With r2SCAN+U, we obtain for CoAuO2 (R-3m, rhombohedral) an electronic dielectric constant of 12.7, an ionic dielectric constant of 1.71, a refr. index of 3.57, an optical birefringence of 0.628, a normal-incidence reflectivity from ε∞ of 0.316 and an electronic part of the polarisability (αel) of 8.36 Å³ per formula unit.
With HSE06, we obtain for Al7BN8 (Cm) an electronic dielectric constant of 4.27, a refr. index of 2.07, an optical birefringence of 0.035, a normal-incidence reflectivity from ε∞ of 0.121 and an electronic part of the polarisability (αel) of 19.5 Å³ per formula unit.
With HSE06, we obtain for Ba2V2Te2O11 (P21/m, monoclinic) an electronic dielectric constant of 3.59, a refr. index of 1.89, an optical birefringence of 0.131, a normal-incidence reflectivity from ε∞ of 0.095 and an electronic part of the polarisability (αel) of 30.7 Å³ per formula unit.
With r2SCAN+U and HSE06, we obtain for AgMnPdO4 (Imma, orthorhombic) an electronic dielectric constant of 7.50, an ionic dielectric constant of 5.31, a refr. index of 2.74, an optical birefringence of 0.410, a normal-incidence reflectivity from ε∞ of 0.216 and an electronic part of the polarisability (αel) of 13.9 Å³ per formula unit.
With r2SCAN and r2SCAN+rVV10, we obtain for K3PS4 (potassium tetrathiophosphate) (Pnma, orthorhombic) an electronic dielectric constant of 3.45, an ionic dielectric constant of 3.79, a refr. index of 1.86, an optical birefringence of 0.024, a normal-incidence reflectivity from ε∞ of 0.090 and an electronic part of the polarisability (αel) of 22.6 Å³ per formula unit.
With HSE06, we obtain for BaCaAg2As2 (P-3m1, trigonal) an electronic dielectric constant of 12.0, a refr. index of 3.47, an optical birefringence of 0.515, a normal-incidence reflectivity from ε∞ of 0.305 and an electronic part of the polarisability (αel) of 27.5 Å³ per formula unit.
With HSE06, we obtain for Ba4O3 (P-43m, cubic) an electronic dielectric constant of 13.9, a refr. index of 3.72, an optical birefringence of 0.000, a normal-incidence reflectivity from ε∞ of 0.332 and an electronic part of the polarisability (αel) of 42.4 Å³ per formula unit.
Calculations on ZnIn2Te2Se2 (P1, triclinic) with r2SCAN and r2SCAN+rVV10 yield an electronic dielectric constant of 7.89, an ionic dielectric constant of 3.22, a refr. index of 2.81, an optical birefringence of 0.113, a normal-incidence reflectivity from ε∞ of 0.226 and an electronic part of the polarisability (αel) of 35.0 Å³ per formula unit.
With HSE06, we obtain for litidionite (KNaCuSi4O10) an electronic dielectric constant of 2.44, a refr. index of 1.56, an optical birefringence of 0.051, a normal-incidence reflectivity from ε∞ of 0.048 and an electronic part of the polarisability (αel) of 17.7 Å³ per formula unit. Experiment gives KNaCuSi4O10 (P-1) a refractive index of 1.574 (litidionite, triclinic, at 589 nm, single value).
Calculations on Zn2MnSbO6 (P1) with HSE06 yield an electronic dielectric constant of 4.49, a refr. index of 2.12, an optical birefringence of 0.152, a normal-incidence reflectivity from ε∞ of 0.129 and an electronic part of the polarisability (αel) of 13.8 Å³ per formula unit.
Calculations on CaB2S4 (Cccm, orthorhombic) with HSE06 yield an electronic dielectric constant of 4.79, a refr. index of 2.19, an optical birefringence of 0.209, a normal-incidence reflectivity from ε∞ of 0.139 and an electronic part of the polarisability (αel) of 16.8 Å³ per formula unit.
With r2SCAN+U and HSE06, we obtain for NaCoH2BP2O9 (P21/c, monoclinic) an electronic dielectric constant of 2.48, an ionic dielectric constant of 3.03, a refr. index of 1.57, an optical birefringence of 0.027, a normal-incidence reflectivity from ε∞ of 0.050 and an electronic part of the polarisability (αel) of 13.4 Å³ per formula unit.
Calculations on LaCrRuO6 (P-1, triclinic) with HSE06 yield an electronic dielectric constant of 5.74, a refr. index of 2.40, an optical birefringence of 0.497, a normal-incidence reflectivity from ε∞ of 0.169 and an electronic part of the polarisability (αel) of 17.1 Å³ per formula unit.
With r2SCAN and r2SCAN+rVV10, we obtain for TaOF3 (Cmcm) an electronic dielectric constant of 3.10, an ionic dielectric constant of 18.1, a refr. index of 1.76, an optical birefringence of 0.258, a normal-incidence reflectivity from ε∞ of 0.076 and an electronic part of the polarisability (αel) of 6.29 Å³ per formula unit.
Calculations on Ba2MgSb2 (Ibam) with HSE06 yield an electronic dielectric constant of 8.53, a refr. index of 2.92, an optical birefringence of 0.181, a normal-incidence reflectivity from ε∞ of 0.240 and an electronic part of the polarisability (αel) of 32.0 Å³ per formula unit.
With r2SCAN and PBEsol+U, we obtain for Sr2Cu2CoO2Se2 (I4/mmm, tetragonal) an electronic dielectric constant of 8.00, an ionic dielectric constant of 11.1, a refr. index of 2.83, an optical birefringence of 0.032, a normal-incidence reflectivity from ε∞ of 0.228 and an electronic part of the polarisability (αel) of 25.0 Å³ per formula unit.
Calculations on MgNiP4O12 (C2/c, monoclinic) with HSE06 yield an electronic dielectric constant of 2.57, a refr. index of 1.60, an optical birefringence of 0.018, a normal-incidence reflectivity from ε∞ of 0.054 and an electronic part of the polarisability (αel) of 17.2 Å³ per formula unit.
With r2SCAN, we obtain for CdZnGe2As4 (I-4, tetragonal) an electronic dielectric constant of 14.6, an ionic dielectric constant of 1.97, a refr. index of 3.82, an optical birefringence of 0.124, a normal-incidence reflectivity from ε∞ of 0.343 and an electronic part of the polarisability (αel) of 37.4 Å³ per formula unit.
With r2SCAN and r2SCAN+rVV10, we obtain for NaInTe2 (I4/mcm) an electronic dielectric constant of 8.19, an ionic dielectric constant of 10.8, a refr. index of 2.86, an optical birefringence of 0.488, a normal-incidence reflectivity from ε∞ of 0.232 and an electronic part of the polarisability (αel) of 20.8 Å³ per formula unit.
Calculations on beta-Ca2SiO4 (P21/c) with r2SCAN yield an electronic dielectric constant of 3.10, an ionic dielectric constant of 8.93, a refr. index of 1.76, an optical birefringence of 0.027, a normal-incidence reflectivity from ε∞ of 0.076 and an electronic part of the polarisability (αel) of 8.43 Å³ per formula unit. In the lab, Ca2SiO4 (P21/c) shows a refractive index of 1.715 (β (larnite), at 589 nm) and a size of the birefringence of 0.016 (β).
Calculations on colquiriite-type LiCaCrF6 with r2SCAN+U and HSE06 yield an electronic dielectric constant of 2.16, an ionic dielectric constant of 3.95, a refr. index of 1.47, an optical birefringence of 0.010, a normal-incidence reflectivity from ε∞ of 0.036 and an electronic part of the polarisability (αel) of 7.29 Å³ per formula unit.
With r2SCAN, we obtain for BaPO3F (barium monofluorophosphate) (P21/c, monoclinic) an electronic dielectric constant of 2.60, an ionic dielectric constant of 6.38, a refr. index of 1.61, an optical birefringence of 0.014, a normal-incidence reflectivity from ε∞ of 0.055 and an electronic part of the polarisability (αel) of 7.49 Å³ per formula unit.
Calculations on InGeMoO6 (P42nm) with r2SCAN+U and HSE06 yield an electronic dielectric constant of 5.12, an ionic dielectric constant of 26.0, a refr. index of 2.26, an optical birefringence of 0.113, a normal-incidence reflectivity from ε∞ of 0.150 and an electronic part of the polarisability (αel) of 13.7 Å³ per formula unit.
With HSE06, we obtain for Mg(HSeO3)2 (magnesium hydrogen selenite) (P21/c, monoclinic) an electronic dielectric constant of 2.83, a refr. index of 1.68, an optical birefringence of 0.075, a normal-incidence reflectivity from ε∞ of 0.065 and an electronic part of the polarisability (αel) of 12.0 Å³ per formula unit.